Computed values

compound, space group, system, theory, remark, valence band maximum below the vacuum level [eV], measured
galena (lead(II) sulfide), -, "(0 0 1)-oriented surface, film 11.8 angstroms in thickness", WC, -, 4.39, PbS (Fm-3m): ionisation energy = 5 eV (photoemission threshold)
orthorhombic tin monosulfide (SnS), Pnma, "(1 1 0)-oriented surface, film 9.4 angstroms in thickness", DFT-LDA, -, 5.26, "SnS (Pnma): ionisation energy = 4.71 eV (single crystal, 300 K, XPS)"
tetragonal AlInN2 (aluminum indium nitride), P4/mmm, "(1 1 0)-oriented surface, film 8.8 angstroms in thickness", RPBE, -, 3.61, -
trigonal Zn2PBr, P3m1, "2D slab, 2L", PBE+D3(BJ), doubtful, 3.99, -
BiSbSe3, R3m, "sheet, 2 layers", DFT-LDA, -, 5.55, -
hexagonal La2O3, P-3m1, "(001) surface, 6.0 Å film", vdW-DF-cx, -, 5.50, -
BAlN2, Pmn21, "(010) surface, 10.1 Å film", r2SCAN meta-GGA, -, 4.80, -
rhombohedral Zn2SSe(11-20) slab, R3m, film 5.9 angstroms in thickness, DFT (PBE), -, 5.86, -